We ran r²SCAN+rVV10//rev-vdW-DF2 on the reaction Ti(N(CH3)2)2(NH2)(Cp)* → Ti(N(CH3)2)2(Cp)* + NH2* on N/Ti-terminated TiN(100) (remark: the same calculation in rev-vdW-DF2 missed its lab check) and found that its transition-state energy relative to the adsorbed reactant is 0.85 eV.

When a Zn atom (bonded to 5 O; 3.96 Å from the defect) at interstitial H (charge +1; as a hydroxyl; nearest metals In at 2.6 Å, In at 2.7 Å, In at 2.8 Å, Ga at 2.8 Å and In at 2.9 Å) in amorphous indium gallium zinc oxide with an atomic ratio of In:Ga:Zn = 3:1:2 is calculated with DFT-r2SCAN (remark: such values missed their lab check; a learned potential made the glass), the ⁶⁷Zn quadrupole coupling C_Q (eQV_zz/h) is 10.1 MHz and the electric-field-gradient (EFG) asymmetry η is 0.54.

We ran RPBE ΔSCF on r²SCAN+rVV10 geometries on a Pt atom (bonded to 8 C) of intact adsorbed Pt(MeCp)Me3 on clean CoSi2(111) surface with Si–Co–Si trilayer termination (θ = 0.91 nm⁻²) (remark: its lab check passed, but had no case like this; its calibration, in a metal, may not carry over; a charge-transfer final state, so the main line may lie higher; less sure for a transition metal in a compound) and found that its EB(Pt 4f7/2) (EF = 0, calibrated to one experimental line) is 73.36 eV.

When the band of the antisymmetric Ga-O stretch of OH bonded to two Ga (mixed with the skeletal bend at OH bonded to two Ga; Ga-O stretch of OH bonded to Ga; 8 modes per cell) on hydroxylated β-Ga2O3(010), with 5.8 terminal OH and 5.8 bridging OH per nm² (1.4 nm² cell) is calculated with r²SCAN+rVV10 (remark: noisy force constants; less sure, as it couples to atoms that were held), the band composition (share of the assigned motion) is 57 %.

When HNiPr2⁺ → H⁺ + NiPr2 in the gas phase (parent molecule: diisopropylamine) is calculated with ωB97M-V//ωB97X-D3(BJ) (remark: not checked against measurements), the dissociation energy at 0 K is 9.68 eV.

We ran scalar-relativistic Hartree-Fock on the Si–Cu pair (neutral atoms, isolated) (lowest-energy state found, zero impact parameter, as a function of c.m. collision energy) (remark: not checked against measurements) and found that its minimum interatomic separation R_min in a collision at 1000 eV is 0.4615 angstrom and its minimum interatomic separation R_min in a collision at 3000 eV is 0.3077 angstrom.

When interstitial W inside the layer in free-standing monolayer 2H-WTe2 is calculated with r²SCAN+rVV10 (remark: such values missed their lab check), the transition level ε(-1/-2) measured from the VBM is 1.76 eV, the transition level ε(-1/-2) measured down from the CBM is -0.59 eV and the ε(-1/-2) vs. vacuum is -3.11 eV.

We ran rev-vdW-DF2//PBE0-D3(BJ) on the gas-phase reaction AlH(CH3)2 → Al(CH3) + CH4 (remark: the same calculation in ωB97M-V missed its lab check on main-group barriers) and found that its enthalpy of activation at 298 K for a single step is 268.0 kJ mol⁻¹.